compound	space group	system	theory	remark	result	experiment
cubic K₂TaNbO₆	Fm3̄m	-	GGA-PBEsol	-	calculated band gap Eg 1.77 eV	KTa0.5Nb0.5O3 (alloy): band gap 3.6 eV
rutile-type SiO₂	-	neutral Si vacancy, 24-atom supercell	RPBE	doubtful: the moment doesn't fit the electron count, so bands are partly filled on this k-mesh	M_tot per cell 3.247 μ_B; maximum site-projected spin moment 0.335 μ_B	-
Rb2B2SeS5	P21	-	PW91	doubtful: it includes the strain energy of another functional's geometry	E_f -0.72 eV per atom	-
beta-MoSi₂(0001)	P6₂22	6.6 Å thin film	rev-vdW-DF2	-	E_vac − EF 4.42 eV	MoSi2 (I4/mmm): work function 4.73 eV
monoclinic RuCoGeSi	P2₁	-	SevenNet-l3i5 (machine-learned potential)	-	shear modulus (VRH average) 56.08 GPa; VRH Young's modulus 149.6 GPa; Hill-averaged Poisson ratio 0.334; longitudinal wave velocity of the polycrystalline aggregate 5.186 km s⁻¹; transverse elastic wave velocity in the polycrystal 2.592 km s⁻¹; elastic Debye temperature θD 368.5 K	-
monoclinic ZrSnS₂Se₂	Pm	sheet, 1 ML	LDA	doubtful	E_vac − EF 6.13 eV	-
ZrSSe	-	neutral Se vacancy (site 2 of 3) in a sheet, 24-atom supercell	HSE	doubtful: the k-mesh, or the interpolation on it, may be too coarse	CBM depth below vacuum 4.73 eV	-
Pb3SnTe4	P4/mmm	Sb substituting for Pb (site 2 of 2), 1 in 12	GGA-PBE	doubtful: it includes the strain energy of another functional's geometry	substitution energy 1.25 eV	-
hexagonal Ca₃SSe₂(112̄0)	P6̄m2	6.1 Å thin film	HSE06@PBE	-	calculated band gap Eg 2.83 eV	-
B2NAs	Cm	(010) surface, 8.4 Å film	GGA-PBE	-	calculated smallest direct gap 0.891 eV	-
C54-TiSi₂(001)	-	4.3 Å thin film	GGA-PBEsol	-	electronic density of states near the Fermi level (within about 0.2 eV) 0.795 states/eV per atom	-
orthorhombic Ge₂N₂O(110)	Imm2	11.8 Å thin film	PBE+rVV10L	doubtful: it includes the strain energy of another functional's geometry	surface energy per unit area 1.62 J/m^2	-
CdHgTe2	P-4m2	-	PET-OMAD-S (machine-learned potential)	-	bulk modulus 39 GPa	-
trigonal HfSe₂	P3̄m1	with -1% equibiaxial strain applied parallel to (0001)	PBE+rVV10L	-	calculated gap between the highest occupied and lowest unoccupied levels 0.107 eV	-
trigonal Zr₂TaC₃(101̄0)	P3̄m1	8.4 Å thin film	PET-OMat-S (machine-learned potential)	-	surface energy per unit area 3.06 J/m^2	-
trigonal TiCoGe	P31m	neutral interstitial N atom, 27 atoms per supercell, pure elements as reference	GGA-PBE	-	E_form 0.95 eV	-
HgZnSeTe	R3m	-	Stillinger-Weber (force field)	-	average volume per atom 28.2 Å³/atom	-
orthorhombic HfZrSi₂(010)	Pmc2₁	5.3 Å thin film	GGA-PBE	-	surface energy per unit area 2.26 J/m^2	-
hexagonal diamond Sn	P63/mmc	(0001) surface, 7.7 Å film, hydrogen-capped	GGA-PBE	-	CBM depth below vacuum 4.58 eV	-
MoSi2-type Au2Al	I4/mmm	(001) surface, 13.1 Å film	vdW-DF-cx	-	surface energy per unit area 1.79 J/m^2	-
monoclinic WMo₃S₅Se₃	Pm	neutral S vacancy (site 3 of 5), 24-atom supercell	PBE+D3(BJ)	-	calculated gap between the highest occupied and lowest unoccupied levels 0.073 eV	-
B20 AuBe(001)	-	9.3 Å thin film	LDA	-	electronic density of states near the Fermi level (within about 0.2 eV) 0.263 states/eV per atom	-
tetragonal AuTl₂(101)	I4/mcm	11.4 Å thin film	SevenNet-0 (machine-learned potential)	-	surface energy per unit area 0.20 J/m^2	-
MnCoPtNi	Pmm2	(110) surface, 4.3 Å film	GGA-PBE	-	net magnetic moment μ 1.68 μB per atom	-